Simulation summary

HSE06 ΔSCF on r2SCAN geometries run on low-density a-InGaZnO4 model with ρ = 5.53 g·cm⁻³, Ga atom (with a share of the trapped electrons; neighbours O at 1.88, 1.91 and 1.93 Å; nearest metal In at 2.62 Å; 3.0 Å from the defect) at interstitial H (charge -1; as a hydroxyl; nearest metals Ga at 2.6 Å, Ga at 2.7 Å, Zn at 2.8 Å, In at 2.9 Å and In at 3.0 Å) (remark: not checked against measurements; a learned potential made the glass; metals trap two of the electrons, and in HSE06 such forms are almost never as stable as charge +1; includes a lasting rearrangement of the glass; without the cell's charged background, about 0.2 eV higher per unit of positive charge) finished: core-electron binding energy shift ΔCEBE of Ga 2p from the Ga mean in the defect-free film = -0.34 eV
LAK ΔSCF on r2SCAN geometries run on amorphous Ga2O3, Ga atom (with a share of the trapped electrons; neighbours O at 1.88, 1.94 and 1.95 Å; nearest metal Ga at 2.43 Å; 3.97 Å from the defect) at interstitial H (charge -1; as a hydroxyl; nearest metals Ga at 2.4 Å, Ga at 2.4 Å, Ga at 2.5 Å, Ga at 2.8 Å and Ga at 3.2 Å) (remark: not checked against measurements; a learned potential made the glass; metals trap two of the electrons, and in HSE06 such forms are almost never as stable as charge +1; includes a lasting rearrangement of the glass; without the cell's charged background, about 0.2 eV higher per unit of positive charge) finished: core-electron binding energy shift ΔCEBE of Ga 2p from the Ga mean in the defect-free film = -0.88 eV